DFT results

Compound & Space group & Theory & Remark & low-frequency dielectric constant & lab value \\
\hline
CuZn(OH)$_{3}$Cl & P2$_{1}$/m & r2SCAN+rVV10 and HSE06 & - & 6.8 & - \\
Ta9NbO25 & I-4 & DFT-r2SCAN & - & 35.0 & - \\
K$_{3}$B$_{6}$O$_{10}$Br & R3m & DFT-r2SCAN & - & 5.1 & - \\
hafnium platinum gallium antimonide Hf$_{2}$Pt$_{2}$GaSb & I$\bar{4}$2d & DFT-r2SCAN & - & 19.3 & - \\
pentalithium aluminate & Pmmn & DFT-r2SCAN & - & 7.0 & - \\
K$_{2}$Cu(CO$_{3}$)$_{2}$ & Fdd2 & r2SCAN and HSE06 & - & 5.3 & - \\
RbNbB$_{2}$O$_{6}$ & Pmn2$_{1}$ & DFT-r2SCAN & - & 10.1 & - \\
strontium iridium fluoride SrIrF$_{6}$ & R$\bar{3}$ & r2SCAN and HSE06 & - & 5.1 & - \\
Gd$_{2}$CF$_{2}$ & P$\bar{3}$m1 & r2SCAN and HSE06 & - & 31.3 & - \\
Cd2P2O7 & P-1 & DFT-r2SCAN & - & 8.9 & - \\
LiTbSe2 & R-3m & DFT-r2SCAN & - & 19.6 & - \\
lithium lanthanum vanadium oxide LiLa$_{2}$VO$_{6}$ & P$\bar{1}$ & DFT-r2SCAN & - & 14.6 & - \\
Ta2Rh2GaSb & I-42d & DFT-r2SCAN & - & 26.4 & - \\
CaLaCrTaO6 & Pc & r2SCAN+U and HSE06 & - & 22.4 & - \\
Ba$_{2}$MgSbAs & Cmc2$_{1}$ & r2SCAN and r2SCAN+rVV10 & - & 16.3 & - \\
Mn$_{3}$TeO$_{8}$ & P1 & r2SCAN+U and HSE06 & - & 14.0 & - \\
CH$_{3}$NH$_{3}$AsO$_{2}$·H$_{2}$O & P2$_{1}$ & r2SCAN and r2SCAN+rVV10 & - & 5.3 & - \\
CaMn$_{2}$(P$_{2}$O$_{7}$)$_{2}$ & P1 & r2SCAN+U and HSE06 & - & 7.5 & - \\
Bi14O16(SeO4)5 & C2 & DFT-r2SCAN & - & 34.4 & - \\
sodium niobium sulfide NaNbS$_{2}$ & P6$_{3}$/mmc & DFT-r2SCAN & - & 12.1 & - \\
calcium cobalt niobium oxide Ca$_{3}$CoNb$_{2}$O$_{9}$ & P2$_{1}$/c & r2SCAN+U and HSE06 & - & 29.1 & Ca3CoNb2O9 (phase not stated): static permittivity = 29 (ceramic, microwave frequency) \\
strontium tantalum oxide Sr$_{4}$Ta$_{2}$O$_{9}$ & P6$_{3}$/m & DFT-r2SCAN & - & 18.4 & Sr4Ta2O9 (phase not stated): static permittivity = 38 (ceramic, microwave frequency) \\
CuInSiSe4 & I-4 & r2SCAN and r2SCAN+rVV10 & - & 10.1 & - \\
lanthanum iridium oxide La$_{2}$IrO$_{5}$ & I4/m & r2SCAN and PBEsol+U & - & 35.2 & - \\
LiFeSi2O6 & C2/c & r2SCAN+U and HSE06 & - & 9.4 & - \\
rubidium lanthanum tungstate & C2/m & DFT-r2SCAN & - & 13.5 & - \\
cesium holmium cadmium telluride CsHoCdTe$_{3}$ & Cmcm & r2SCAN and r2SCAN+rVV10 & - & 11.7 & - \\
AgInSiSe$_{4}$ & I$\bar{4}$ & r2SCAN and r2SCAN+rVV10 & - & 10.0 & - \\
rubidium hexafluoroantimonate & R$\bar{3}$ & DFT-r2SCAN & - & 4.9 & - \\
magnesium scandium chromium selenide Mg$_{2}$ScCr$_{3}$Se$_{8}$ & R$\bar{3}$m & r2SCAN and PBEsol+U & - & 13.6 & - \\
barium lanthanum selenide Ba$_{2}$La$_{2}$Se$_{5}$ & Cmce & r2SCAN and r2SCAN+rVV10 & - & 17.2 & - \\
barium zinc oxide & Pna2$_{1}$ & DFT-r2SCAN & has imaginary modes & 12.3 & - \\